DFT results

* BAlIn2Sb2As2 (Amm2): GGA-PBE (remark: doubtful: it includes the strain energy of another functional's geometry) energy of mixing from BAl3Sb2As2 and BIn3Sb2As2 in the Amm2 structure -1.206 meV/atom